Calculated properties

According to RPA, HgCl (mercury monochloride) in I4/mmm, #139 (r2SCAN+rVV10 optimized structure) has a binding energy per atom relative to free atoms of 1.45 eV atom⁻¹. In experiments on it, the cohesive energy is 631.21 kJ/mol for Hg2Cl2 (298 K). According to diffusion Monte Carlo, brannerite-type magnesium metavanadate (using the r²SCAN-relaxed structure) has a binding energy per atom relative to free atoms of 5.51 eV atom⁻¹. At the r2SCAN+rVV10 level, BaSn5 in P6/mmm shows a binding energy per atom relative to free atoms of 3.59 eV atom⁻¹. At the r2SCAN meta-GGA level, MgO in Fm-3m shows a binding energy per atom relative to free atoms of 5.25 eV atom⁻¹. In the lab, it shows a cohesive energy of 1000 kJ/mol (enthalpy of atomization). According to r2SCAN+rVV10, Bi3(TeO6)(BO3) in P63, #173 has a binding energy per atom relative to free atoms of 4.62 eV atom⁻¹. At the r2SCAN meta-GGA level, hexagonal close-packed rhenium shows a binding energy per atom relative to free atoms of 7.54 eV atom⁻¹. Experimentally, it has a cohesive energy of 8.04 eV per atom (298 K). At the diffusion Monte Carlo level, fluorite-type strontium dichloride in Fm-3m, #225 (r2SCAN+rVV10 optimized structure) shows a binding energy per atom relative to free atoms of 4.37 eV atom⁻¹. In experiments on SrCl2 (Fm-3m), the cohesive energy is 295.9 kcal/mol. At the r2SCAN+rVV10 level, Sn2P2Se6 (tin hexaselenohypodiphosphate) in P21/c, #14 shows a binding energy per atom relative to free atoms of 3.32 eV atom⁻¹. According to r2SCAN+rVV10, tetragonal SrC2 in I4/mmm has a binding energy per atom relative to free atoms of 5.93 eV atom⁻¹. At the diffusion Monte Carlo level, Li2BeF4 in R-3 (on the r2SCAN structure) shows a binding energy per atom relative to free atoms of 4.82 eV atom⁻¹. At the r2SCAN meta-GGA level, GdScS3 in Pnma, #62 shows a binding energy per atom relative to free atoms of 5.66 eV atom⁻¹. According to r2SCAN+rVV10, LaPd2As2 in I4/mmm has a binding energy per atom relative to free atoms of 4.85 eV atom⁻¹.